Computed values

N vacancy with added H near the Al2SiO5/GaN(0001) interface, 0.8 Å into the GaN from interface 2, the N face, (000-1), of GaN against Al2SiO5
functional: HSE06
remark: one site in one model; the passivant doesn't stay bonded at the defect; its depth differs with its charge
net spin moment, q = +4: 0.00 Bohr magnetons
minimum bond length at the H atom (H–O bond), charge state +4: 0.997 Å
Q(H) from IAO analysis, charge state +4: 0.41 e

the reaction Ti(C6H6)* → Ti(cyclo[CCHCHCHCHCH])* + H* on Si/Ti-terminated Ti5Si3(0001)
functional: rev-vdW-DF2
remark: this method missed its lab check; the program warned about an electronic state
activation energy (E_a) relative to the adsorbed reactant state: 0.76 eV

β-Ga2O3 (C2/m) with V on 4.17% of the Ga sites (1.6×10²¹ cm⁻³), periodic array of neutral dopants, site beside 6 O, at the undoped r2SCAN lattice, site symmetry m, no spin-orbit coupling
functional: LAK on r2SCAN geometries
remark: not checked against measurements
doping-induced valence band edge shift (aligned at the host cores): -0.012 eV
spectral weight retained by the valence band edge: 99 %
fraction of the valence band edge state on vanadium: 0.1 %
difference in valence band edge energy between spin channels (minority minus majority): 0.003 eV
CBM shift upon doping, with host-core alignment: 0.115 eV
CBM spectral weight: 96 %

the reaction SiHF* → SiF* + H* on Ir(100)
functional: rev-vdW-DF2
remark: not checked against measurements
reaction energy relative to isolated adsorbed species, without coadsorbate interactions: -1.63 eV

dissociation of adsorbed Al(CH3)2Cl into adsorbed Al(CH3)2 and Cl on the Ta-covered, Al-terminated Al3Ta(110) surface (17.9 Ta nm⁻²), 1.4 nm² cell
functional: RPBE//rev-vdW-DF2
remark: no saddle was found on the path
apparent barrier along the proposed path, referenced to the gas-phase reactant: -2.01 eV

clean C54-TiSi2(001), surface Ti atom (bonded to 7 Si, and to F and C of the adsorbate; level with the adsorbate-free surface's top heavy atom; one of 2 alike) beside intact adsorbed CF2, coverage 0.64 per nm²
functional: PBEsol ΔSCF on r2SCAN+rVV10 geometries
remark: its lab check passed, but had no case like this; the thin slab distorts; the surface is metastable, as it has a lower form; its calibration, in a metal, may not carry over; at best metastable, as a reacted form is lower
binding energy of the Ti 2p3/2 photoemission line (zero at the Fermi level, calibrated using one measured line): 453.85 eV

monoclinic hafnium oxide (space group #14), defect pair of zirconium on the hafnium site and tin on the hafnium site, charge -1, spin 1/2, about C1 symmetry, nucleus: O with 1 Zr at 2.02 Å, 1 Hf at 2.10 Å and 1 Sn at 2.10 Å, 2.1 Å from the atom with the most spin
functional: DD-PBE0 on HSE06 geometries
remark: this charge is never the stable one
Fermi contact hyperfine coupling a_iso of ¹⁷O: -77.7 MHz
A_dip(¹⁷O) (A∥ = A_iso + 2A_dip): -9.53 MHz
oxygen-17 quadrupole coupling constant (QCC): -2.71 MHz
net spin within the atom's Voronoi cell: 0.066 electrons

amorphous indium gallium zinc oxide with an atomic ratio of In:Ga:Zn = 4:2:3, O atom (of those within 4 Å) whose 1s level changes most at an O vacancy holding one H (charge -1; with two electrons trapped on metals)
functional: HSE06 ΔSCF on r2SCAN geometries
remark: not checked against measurements; a learned potential made the glass; most sites may ionize in a larger cell; some sites include a lasting rearrangement of the glass; most sites are probably less stable than at charge +1
1σ scatter in ΔE_B(O 1s) over 23 sites: 0.55 eV

Sb_3 on O-terminated TiN(111), O filling every site of the next N layer, lowest form found, unreacted with the surface
functional: r2SCAN+rVV10
remark: this method missed its lab check; an idealized termination
−E_form per atom of the adsorbed cluster, relative to isolated adatoms (positive = stable): 1.58 eV
E_detach (one atom to an isolated adatom): 2.65 eV
E_bind per atom, free-atom reference (positive = stable): 2.22 eV

BP (F-43m) with C on 1.56% of the P sites (6.7×10²⁰ cm⁻³), periodic array of neutral dopants, at the undoped r2SCAN lattice, no spin-orbit coupling
functional: HSE06 on r2SCAN geometries
remark: not checked against measurements
depth of E_F below the valence-band edge for rigid undoped-host bands with the same hole count: 0.228 eV
N(E_F) of the undoped host with rigid bands at the same hole concentration: 4.5e+21 per eV per cm³

HZO (HfZrO4) (space group #7), defect pair of tantalum on the hafnium site and silicon on the hafnium site, polar orthorhombic phase, Hf and Zr in alternate (001) planes, charge +1
functional: r2SCAN
Bader atomic charge at a single O site (distance to defect centre: 4.2 Å): -1.31 e
Bader atomic charge at a single Zr site (distance to defect centre: 4.4 Å): 2.67 e
Bader atomic charge at a single Zr site (distance to defect centre: 4.5 Å): 2.69 e

amorphous SiO2 with an areal OH density of 4.1 groups/nm², reaction O-H* + O-Mn(EtCp)* → (O)2Mn* + EtCpH (later ligand exchange; following O-H* + Mn(EtCp)2 → O-Mn(EtCp)* + EtCpH; the grafted Mn is bonded to one O and one OH of the surface), 1.45 nm² cell
functional: r2SCAN+rVV10
remark: not checked against measurements; one patch of a glass that a learned potential made; the reference surface isn't in its lowest form
desorption energy of the gas-phase product: 1.33 eV

alpha-gallium nitride, defect pair of zinc on the gallium site and manganese on the gallium site, charge +1, spin 1, about Cs symmetry, nucleus: Ga with 4 N at 1.93 to 2.02 Å, 3.2 Å from the atom with the most spin, mean of 2 alike
functional: PBEsol on HSE06 geometries
⁶⁹Ga quadrupole coupling constant: 22.8 MHz
net spin within the atom's Voronoi cell: 0.010 electrons

a free-standing (0001) film of 7 cation layers cut from wurtzite (P63mc) ZnO, 2×2 cell, with 2 × (OH⁻ added on the positive face and H⁺ added on the negative face), doped with 1 Ga for Zn and 1 N for O per 36 Å² cell, dopants in the outermost cation layer at the polarization's positive face
functional: PBEsol on r2SCAN+rVV10 geometries
remark: not checked against measurements
solution energy (taking up β-Ga2O3 and NH3 and giving off wurtzite ZnO and H2O): 0.827 eV per Ga

Ti2CN (space group I41/amd), Sc on Ti's site, an ordered alloy
functional: r2SCAN
remark: not checked against measurements
solution energy of Sc relative to bulk Sc and bulk Ti: 0.26 eV

Hg-doped InAs (F-43m, 6.25% of In sites substituted, 1.1×10²¹ cm⁻³), periodic array of neutral dopants, at the undoped r2SCAN+rVV10 lattice, no spin-orbit coupling
functional: LAK on r2SCAN geometries
remark: the same calculation in HSE06 missed its lab check
calculated band-gap change ΔE_g for jellium hole doping of the pure host to the same carrier concentration: 0.009 eV
blue shift of the absorption edge of the undoped host at the same hole concentration in jellium: 0.541 eV
optical effective mass of the undoped host with the same number of holes in a jellium background: 0.521 mₑ
bare plasma frequency ω_p of the pristine host at equal hole density in a uniform neutralising background: 1.72 eV

homogeneous gas reaction in which TaH3I2 and SiH4 swap ligands to yield TaH4I and SiH3I
functional: PW6B95-D3(BJ)//ωB97X-D3(BJ)
remark: not checked against measurements; the saddle lies below the separated products
enthalpy of activation at 298 K (singlet pathway, from separated reactants): 36.7 kJ mol⁻¹

N at the Cu(001)/TiN(001) coincidence interface, substituting on the most compressed Cu site, one solute atom per 0.83 nm², matched at 13:9 surface cells, rotated by 33.7°, TiN strained by 1.5% and 1.5%
functional: r2SCAN
remark: not checked against measurements; an idealized interface, with no sites tried inside the TiN
segregation energy relative to an interstitial site in bulk Cu (negative = favorable segregation): 0.05 eV

Zn2SnO4 (P4122), with 12.5% of Sn replaced by Ge (1.5 × 10^21 cm^-3), periodic array of neutral dopants, at the undoped r2SCAN lattice, no spin-orbit coupling
functional: r2SCAN
remark: not checked against measurements
number of free charge carriers in the host bands per impurity atom: 0.00

the aqueous oxidation of the Si-Ge bond of Si(GeH3)3-GeH3 (a cluster model of SiGe) by H2O2 with F⁻, 3 further explicit waters, etchant at 1 mol/L, its parts already together, multistep oxidation
functional: LC-ωPBE-D3(BJ)/SMD//B3LYP-D4
remark: this method missed its lab check
Gibbs free energy of association of the separated reactants into the reactant complex at 25 °C: 21.1 kJ mol⁻¹
G_rel of the 1st TS (Si–O formation with 2-fold H transfer, 25 °C, separated reactants as reference): 95.1 kJ mol⁻¹
ΔG of the adduct intermediate with respect to the separate reactants at 25 °C: 92.0 kJ mol⁻¹
ΔG(TS2) vs. separated reactants (Ge–O forming, Si–Ge and O–O breaking, H transfer, 25 °C): 147.9 kJ mol⁻¹
relative Gibbs energy of the post-reaction complex (25 °C, separated reactants as zero): -381.9 kJ mol⁻¹

amorphous indium gallium zinc oxide with an atomic ratio of In:Ga:Zn = 3:1:1, O atom (bonded to 3 In and 1 Zn; 2.57 Å from the defect) at an O vacancy holding one H (charge -1; as H on metal; the missing O was bonded to 2 In and 2 Zn; nearest metals Zn at 1.8 Å, Zn at 1.9 Å, In at 2.1 Å, In at 2.6 Å and Zn at 3.7 Å)
functional: r2SCAN
remark: such values missed their lab check; a learned potential made the glass; it may ionize in a larger cell; metals trap two of the electrons, and in HSE06 such forms are almost never as stable as charge +1
nuclear quadrupole coupling constant C_Q of ¹⁷O: 2.07 MHz
quadrupole asymmetry parameter η: 0.49

Co_Sc at the Al3Sc(111)//Ru(0001) CSL interface, one solute atom per 0.87 nm², matched at 3:13 surface cells, rotated by 16.1°, Ru strained by 2.7% and 2.7%
functional: r2SCAN
remark: not checked against measurements; an idealized interface, with no sites tried inside the Ru
solute segregation energy to the energetically preferred site from a substitutional site in bulk Al3Sc (negative if bound): -1.47 eV

the reaction Rh(C2H4)2(Cp)* → Rh(C2H4)2* + (Cp)* on Rh(111) precovered with 3.8 NH per nm², 1.57 nm² cell
functional: harmonic transition-state theory on RPBE//rev-vdW-DF2
remark: only an estimate, as no saddle converged; may be too fast, as any rise to the separated fragments isn't counted; the reactant is unbound in this method, so this means little
200 °C forward rate constant, log10(k/s⁻¹): 1.8
300 °C forward rate constant, log10(k/s⁻¹): 3.7
400 °C forward rate constant, log10(k/s⁻¹): 5.0

zincblende gallium arsenide, defect pair of tellurium on the arsenic site and oxygen on the arsenic site, charge +1, spin 1/2, about C1 symmetry, nucleus: As with 4 Ga at 2.44 to 2.46 Å, 2.46 Å from the atom with the most spin
functional: HSE06
remark: this charge is never the stable one
quadrupole coupling constant e²qQ/h of ⁷⁵As: 16.9 MHz
η: 0.73
net spin within the atom's Voronoi cell: 0.052 electrons
N_s↑ − N_s↓ in the atom's PAW sphere: 0.004 electrons
spin-up minus spin-down p occupation in the atom's PAW sphere: 0.019 electrons
d contribution to the site's PAW-sphere spin magnetisation: 0.002 electrons